With r²SCAN, we obtain for the (11-1) surface of Y6RhSe5 in C2/m a work function of 2.8 eV.